Calculated properties

| compound | space group | theory | energy above the convex hull [meV per atom] | cohesive energy [eV/atom] | mass density [g/cc] | E_form (SOC) [eV/atom] |
|---|---|---|---|---|---|---|
| RbSnPO4 | P21/m, #11 | r²SCAN | 0.0 | 4.87 | 3.62 | -2.187 |